Relaxed structures from a DFT study of the aqueous cleavage of the In-Sb bond of In(OH)2(H2O)-SbH2 (a cluster model of InSb) by H3PO4; 3 further explicit waters

They can include metastable forms and fragments. Learned potentials proposed many of the starting structures.

The products' complex (15 H, 1 In, 10 O, 1 P and 1 Sb atoms, singlet), relaxed in B3LYP-D4 in a continuum of water:
28
pbc="F F F"
O 0.083 2.44 -0.683
In 1.054 0.404 -1.011
O 2.418 1.008 -2.425
O 2.392 0.852 0.806
Sb -3.655 -0.249 -1.127
O -1.016 1.825 1.646
P -0.674 0.35 1.72
O 0.535 0.009 2.579
O -1.897 -0.469 2.381
O -0.498 -0.232 0.287
O 1.74 -1.734 -0.856
O 1.694 -2.309 1.729
O -0.338 -0.142 -2.708
H 0.717 3.172 -0.619
H 3.188 1.396 -1.984
H 3.199 0.31 0.794
H 1.876 0.562 1.61
H -3.834 0.832 0.192
H -3.721 -1.618 -0.096
H -1.287 -0.12 -2.463
H -0.253 0.429 -3.49
H -0.376 2.377 0.213
H 2.642 -1.875 -1.185
H 1.743 -2.016 0.112
H 1.129 -3.065 1.951
H 1.234 -1.515 2.111
H -5.35 -0.297 -1.406
H -2.745 -0.326 1.925

An intermediate (15 H, 1 In, 10 O, 1 P and 1 Sb atoms, singlet), relaxed in B3LYP-D4 in a continuum of water:
28
pbc="F F F"
O 1.003 2.876 -0.378
In 0.425 0.788 -1.284
O -1.505 1.256 -0.319
O 1.541 0.021 0.449
Sb 1.337 0.825 -3.899
O -0.681 -1.347 -1.276
P -1.544 -2.186 -0.101
O -0.545 -3.121 0.558
O -2.682 -2.868 -0.813
O -1.969 -1.019 0.804
O -0.211 0.059 2.474
O 2.013 -2.568 0.281
O -0.543 2.679 1.827
H 1.96 2.956 -0.24
H -1.381 1.896 0.422
H 0.974 0.052 1.27
H 1.783 -0.951 0.339
H 0.77 -0.788 -4.091
H -0.186 1.446 -4.401
H -1.807 0.392 0.125
H -0.059 -0.448 3.284
H 0.586 2.956 0.517
H 2.284 -2.855 -0.604
H -0.906 -0.432 1.945
H -0.372 -1.901 -2.011
H 1.047 -2.833 0.363
H -0.421 1.815 2.29
H -0.914 3.301 2.47

An intermediate (15 H, 1 In, 10 O, 1 P and 1 Sb atoms, singlet), relaxed in B3LYP-D4 in a continuum of water:
28
pbc="F F F"
O 1.443 2.479 0.022
In 0.503 0.53 -0.88
O -1.374 1.219 0.099
O 1.207 -0.519 0.812
Sb 1.07 0.621 -3.588
O -1.053 -1.48 -1.113
P -1.672 -2.173 0.223
O -0.365 -2.57 1.052
O -2.419 -3.421 -0.108
O -2.41 -1.044 0.902
O 0.646 0.494 3.225
O 0.271 -3.074 -2.748
O -0.285 2.722 2.078
H 0.897 2.768 0.798
H -1.158 1.813 0.861
H 0.871 0.089 2.34
H 0.318 -1.815 1.036
H -0.492 1.281 -3.872
H 1.737 2.195 -3.404
H -1.848 0.411 0.477
H 2.143 -0.748 0.713
H 1.421 3.214 -0.613
H 0.894 -2.516 -3.243
H -0.047 -0.075 3.594
H -0.56 -2.112 -1.72
H 0.833 -3.698 -2.261
H -0.591 3.437 2.656
H 0.018 1.972 2.661

An intermediate (15 H, 1 In, 10 O, 1 P and 1 Sb atoms, singlet), relaxed in B3LYP-D4 in a continuum of water:
28
pbc="F F F"
O -0.949 -0.729 2.007
In -1.551 0.02 -0.123
O -1.506 1.216 -2.094
O -1.89 2.053 1.013
Sb -4.157 -0.967 -0.2
O 1.003 1.635 -2.389
P 1.732 1.042 -1.193
O 0.534 1.037 -0.006
O 2.061 -0.448 -1.376
O 2.866 1.857 -0.638
O -0.207 -1.658 -0.963
O 1.572 0.116 2.277
O 3.142 -1.51 0.844
H -0.014 -0.506 2.256
H -1.862 0.678 -2.82
H -1.2 2.706 0.804
H -2.732 2.478 0.779
H -3.605 -2.502 0.348
H -3.93 -1.441 -1.839
H 0.939 0.835 0.884
H 2.809 -1.14 -0.022
H -1.016 -1.696 2.056
H 0.706 -1.281 -1.196
H -0.572 -2.028 -1.782
H 2.259 -0.485 1.874
H 2.006 0.635 2.971
H 4.092 -1.324 0.852
H -0.531 1.409 -2.325
